Computed values

| formula | symmetry | theory | formation enthalpy [eV per atom] |
|---|---|---|---|
| manganese niobium oxide (MnNb2O6) | P4_2/mnm, #136 | DFT-PBEsol | -2.43 |